{"formula": "gas-phase oxidative addition Mo(CH2CHCH2)Cp(CO) + H2 → MoH2(CH2CHCH2)Cp(CO)", "xc": "PBE0-D3(BJ)//ωB97X-D3(BJ)", "remark": "the same calculation in ωB97M-V missed its lab check on activation energies", "singlet TS enthalpy at 298 K with respect to the isolated reactants (step 2 of 2) [kJ/mol]": -91.7}
{"formula": "gas-phase ligand exchange IrCp(CO)2 + AlCl3 → IrCl(CO)2 + AlCpCl2", "xc": "ωB97M-V//ωB97X-D3(BJ)", "remark": "not checked against measurements; one step's saddle wasn't found in DFT", "singlet TS enthalpy at 298 K with respect to the isolated reactants (step 2 of 2) [kJ/mol]": 24.7}
{"formula": "bimolecular oxidative-addition reaction between Rh(CH₂CHCH₂)(CO)₂(g) and H₂(g) producing RhH₂(CH₂CHCH₂)(CO)₂(g)", "xc": "PBE0-D3(BJ)//ωB97X-D3(BJ)", "remark": "the same calculation in ωB97M-V missed its lab check on activation energies", "singlet TS enthalpy at 298 K with respect to the isolated reactants (step 2 of 2) [kJ/mol]": 43.9}
{"formula": "addition reaction WOCl₄ + BCl₃ → W(BCl₂O)Cl₅ in the gas phase", "xc": "PW6B95-D3(BJ)//ωB97X-D3(BJ)", "remark": "not checked against measurements", "singlet TS enthalpy at 298 K with respect to the isolated reactants (step 1 of 2) [kJ/mol]": 44.1}
{"formula": "bimolecular gas-phase exchange Rh(CH₂CHCH₂)₃ + BH₃ → RhH(CH₂CHCH₂)₂ + BH₂CH₂CHCH₂", "xc": "r²SCAN-D4//ωB97X-D3(BJ)", "remark": "not checked against measurements; a lower saddle may exist", "singlet TS enthalpy at 298 K with respect to the isolated reactants (step 1 of 2) [kJ/mol]": -1.6}
{"formula": "the gas-phase ligand exchange TiI4 + BCl3 → TiClI3 + BCl2I", "xc": "PBE0-D3(BJ)//ωB97X-D3(BJ)", "remark": "not checked against measurements", "singlet TS enthalpy at 298 K with respect to the isolated reactants (step 2 of 2) [kJ/mol]": 46.3}
{"formula": "silylation channel of the gas-phase RhCl₃ + SiH₄ reaction leading to Rh(SiH₃)Cl₂ + HCl", "xc": "PW6B95-D3(BJ)//ωB97X-D3(BJ)", "remark": "not checked against measurements; DFT didn't confirm the whole path; a ground state's spin is unsure; part of the path wasn't followed, so the barrier may be higher", "transition-state enthalpy at 298 K (relative to the separated reactants, triplet path) [kJ/mol]": -43.2}
{"formula": "bimolecular gas-phase exchange RhCl(CO)₂ + Si₂H₆ → RhH(CO)₂ + SiH₃SiH₂Cl", "xc": "ωB97M-V//ωB97X-D3(BJ)", "remark": "not checked against measurements; one step's saddle wasn't found in DFT", "singlet TS enthalpy at 298 K with respect to the isolated reactants (step 2 of 2) [kJ/mol]": -57.9}
{"formula": "gas-phase reaction RuCp2 + Si(OH)3(Si(OH)3) → Ru(Si(OH)3)Cp + Si(OH)3(cyclo[CHCHCHCHCH])", "case": "second reactant: a molecular model of an oxygen vacancy, which is an Si-Si bond; surface modeled: silica", "xc": "PW6B95-D3(BJ)//ωB97X-D3(BJ)", "remark": "not checked against measurements", "singlet TS enthalpy at 298 K with respect to the isolated reactants (step 2 of 2) [kJ/mol]": 137.4}
{"formula": "the gas-phase ligand exchange Ir(acac)(CO)2 + SiH2I2 → IrI(CO)2 + SiH2IOC(CH3)(CHC(CH3)(O))", "case": "acac: acetylacetonate", "xc": "ωB97M-V//ωB97X-D3(BJ)", "remark": "not checked against measurements", "singlet TS enthalpy at 298 K with respect to the isolated reactants (step 1 of 2) [kJ/mol]": 65.2}
{"formula": "gas-phase ligand exchange WOCl4 + Al(N(CH3)2)3 → WO(N(CH3)2)Cl3 + Al(N(CH3)2)2Cl", "xc": "PBE0-D3(BJ)//ωB97X-D3(BJ)", "remark": "not checked against measurements", "singlet TS enthalpy at 298 K with respect to the isolated reactants (step 2 of 2) [kJ/mol]": -105.1}
{"formula": "bimolecular gas-phase exchange RuCl₂(CO)₃ + BH₃ → RuHCl(CO)₃ + BH₂Cl", "xc": "ωB97M-V//ωB97X-D3(BJ)", "remark": "not checked against measurements", "singlet TS enthalpy at 298 K with respect to the isolated reactants (step 2 of 2) [kJ/mol]": -110.6}
{"formula": "the gas-phase reaction Al(CH3CH(CH3)O)(CH3)2 + HOSiH2OSiH2OH → Al(OSiH2OSiH2OH)(CH3CH(CH3)O)(CH3) + CH4", "case": "path: direct proton transfer from the second OH; second reactant: a molecular model of a pair of neighbouring silanols; surface modeled: silica", "xc": "ωB97M-V//ωB97X-D3(BJ)", "remark": "not checked against measurements", "singlet TS enthalpy at 298 K with respect to the isolated reactants (step 2 of 2) [kJ/mol]": -148.2}
{"formula": "gas-phase ligand exchange Ru(Me-amd)2(CO)2 + BH3 → RuH(Me-amd)(CO)2 + BH2N(C(CH3)(NCH3))(CH3)", "case": "Me-amd: N,N'-dimethylacetamidinate", "xc": "PBE0-D3(BJ)//ωB97X-D3(BJ)", "remark": "not checked against measurements", "singlet TS enthalpy at 298 K with respect to the isolated reactants (step 1 of 2) [kJ/mol]": -91.3}
{"formula": "the gas-phase ligand exchange Ir(acac)(CO)2 + SiCl4 → IrCl(CO)2 + SiCl3OC(CH3)(CHC(CH3)(O))", "case": "acac: acetylacetonate", "xc": "r²SCAN-D4//ωB97X-D3(BJ)", "remark": "not checked against measurements", "singlet TS enthalpy at 298 K with respect to the isolated reactants (step 1 of 2) [kJ/mol]": 97.4}
{"formula": "gas-phase silylation Ir(acac)(cod) + SiH4 → Ir(SiH3)(cod) + Hacac", "case": "Hacac: acetylacetone (enol), acac: acetylacetonate, cod: 1,5-cyclooctadiene", "xc": "ωB97M-V//ωB97X-D3(BJ)", "remark": "not checked against measurements", "singlet TS enthalpy at 298 K with respect to the isolated reactants (step 1 of 2) [kJ/mol]": 14.8}